First-principles data

formula & space group & case & method & remark & result \\
\hline
HgAl2Se2 & C2/m & - & r²SCAN & - & mean electronic dielectric constant ε∞ 6.048; n∞ (orientational average) 2.459 \\
ordered Sc0.75Al0.25N & I4/mmm & +1% biaxial strain in the (001) plane & vdW-DF-cx & - & calculated smallest direct gap 0.330 eV \\
MgPb2SSe2 & P-3m1 & - & GGA-PBEsol & - & orientationally averaged effective hole mass (harmonic average) 0.163 m0; GH 30.12 GPa; modulus of elasticity (Hill average) 77.30 GPa; elastic stiffness constant C11 93.76 GPa; elastic stiffness constant C12 37.37 GPa \\
C2BrNO & P-1 & - & HSE06+D3 & - & calculated electronic band gap 4.58 eV \\
Y3FeSb & Pm-3m & - & HSEsol & - & electronic DOS in a window of about ±0.2 eV centered on the Fermi energy 0.827 states/eV per atom; GH 29.91 GPa; modulus of elasticity (Hill average) 76.84 GPa; νH 0.284; vL (polycrystal) 4.120 km/s; transverse acoustic velocity vT in polycrystalline form 2.261 km/s \\
ordered Mg0.5Zn0.5Se & R3m & -2.4% biaxial strain in the (0001) plane & r²SCAN & - & E_strained − E_unstrained 9.972 meV atom⁻¹; mean in-plane stress σ∥ (positive = tensile) -2.743 GPa \\
FrCsAgAlCl6 & F-43m & - & r²SCAN & doubtful & orientationally averaged effective hole mass (harmonic average) 1.341 m0 \\
Ga2Al2N3As & Pm & - & LAK & doubtful: it includes the strain energy of another functional's geometry & formation enthalpy -0.66 eV per atom \\
NbSn & P213 & - & optPBE-vdW & - & average volume per atom 20.6 Å³/atom \\
CdHg2ZnTe3S & Cm & - & SOGGA11-X & - & calculated electronic band gap 2.23 eV \\
GaAlN2 & I-42d & +1.6% biaxial strain in the (100) plane & HSE & - & calculated smallest direct gap 4.061 eV \\
Cs2SrCaBr6 & Fm-3m & - & PET-MAD-S 1.6 (machine-learned potential) & - & K0 20 GPa \\
BeZnTe2 & R3m & +3% biaxial strain in the (0001) plane & PET-OMAD-S (machine-learned potential) & - & average lattice thermal conductivity at 300 K 18.58 W m⁻¹ K⁻¹; lattice thermal conductivity κ⊥ (normal to c) at 300 K 19.13 W m⁻¹ K⁻¹; c-axis phonon thermal conductivity κph at T = 300 K 17.47 W m⁻¹ K⁻¹; isotropic average of the lattice thermal conductivity tensor at 300 K in the absence of isotopic disorder 19.95 W m⁻¹ K⁻¹ \\
SrAgZnAl2 & Imm2 & - & r²SCAN & - & average volume per atom 21.5 Å³/atom \\
V5S4 & I4/m & - & r²SCAN & without LO-TO splitting & ω_max(Γ) 421 1/cm \\
YInSe2S & Cc & - & GGA-PBEsol & - & orientationally averaged effective hole mass (harmonic average) 0.495 m0; GH 17.02 GPa; modulus of elasticity (Hill average) 46.75 GPa; largest normal-mode wavenumber at the simulation cell's Brillouin-zone center 302.8 1/cm; mixing enthalpy with respect to R3c YInSe3 and R3c YInS3 1.046 meV atom⁻¹; νH 0.373 \\